Compound	Space group	Functional	Band gap E_g including spin-orbit coupling (r2SCAN) [eV]
FrRb4I5	R-3m	r2SCAN + spin-orbit coupling	4.07
C7H15BrN2O	P21, No. 4	r2SCAN + spin-orbit coupling	5.22
K2Sb4O11	C2/m	r2SCAN + spin-orbit coupling	2.84
BaGeSe3	C2/m, No. 12	r2SCAN + spin-orbit coupling	1.57
CsTe4	P21/c, No. 14	r2SCAN + spin-orbit coupling	0.53
ordered NaSn0.5Ge0.5O2	Pmn21, No. 31	r2SCAN + spin-orbit coupling	3.22
ordered Cs0.25Rb0.75Cl	Cmmm, No. 65	r2SCAN + spin-orbit coupling	5.52
YAgCl4	P2/m, No. 10	r2SCAN + spin-orbit coupling	2.98
Li4MgSeO6	C2, No. 5	r2SCAN + spin-orbit coupling	3.42
FrLa(CO3)2	C2/c, No. 15	r2SCAN + spin-orbit coupling	4.76
ordered Cs0.5Rb0.5PbSb	P3m1, No. 156	r2SCAN + spin-orbit coupling	0.25
C14H17BF2N4	P-1	r2SCAN + spin-orbit coupling	1.02
Sc(NH3)Br3	P-1, No. 2	r2SCAN + spin-orbit coupling	3.27
KY2NbO6	C2/m, No. 12	r2SCAN + spin-orbit coupling	4.23
NaSnF5	C2/c	r2SCAN + spin-orbit coupling	5.51
Ca3Cd3PdO8	R-3m, No. 166	r2SCAN + spin-orbit coupling	1.85
Li3Sr2C6O6N6F	P63/m	r2SCAN + spin-orbit coupling	4.55
Mg3B7O13F boracite	-	r2SCAN + spin-orbit coupling	5.85
Rb2Re3Se6	C2/c, No. 15	r2SCAN + spin-orbit coupling	1.27
Ag2SnF6	P21/c, No. 14	r2SCAN + spin-orbit coupling	1.95
MgSnP2	I-42d, No. 122	r2SCAN + spin-orbit coupling	1.76
Tl2Sr2US6	C2/m	r2SCAN + spin-orbit coupling	1.04
HSCl7	P-1	r2SCAN + spin-orbit coupling	2.47
Cs3BaMg2F9	P-3m1, No. 164	r2SCAN + spin-orbit coupling	7.66